{"compound": "Mg1 S4 Te1 Zn4", "space_group": "P1, triclinic", "method": "DFT-LDA", "hole effective mass (harmonic mean over directions) [m0]": 0.376, "mixing energy relative to Zn5S4Te and Mg5S4Te in the I-4 structure [meV per atom]": 12.45}
{"compound": "GeCu", "space_group": "P63/mmc", "method": "DFT (PBEsol)", "ab-plane electron-phonon resistivity at room temperature [μΩ-cm]": 8.275, "ρ_c (phonon-limited, 300 K) [μΩ-cm]": 10.48, "dimensionless electron–phonon coupling λ_el-ph": 0.541, "electron mean free path (EMFP) at room temperature [nm]": 8.975}
{"compound": "Heusler NbRu2Al", "system": "+0.5% uniaxial strain parallel to [111]", "method": "SevenNet-0 (machine-learned potential)", "remark": "without LO-TO splitting", "highest phonon wavenumber at q = 0 (without LO–TO splitting) [1/cm]": 262}
{"compound": "In1 Ta3", "space_group": "P4/mmm, tetragonal", "system": "+1.6% uniaxial strain parallel to [001]", "method": "DFT-LDA", "computed bandgap energy [eV]": 0.0}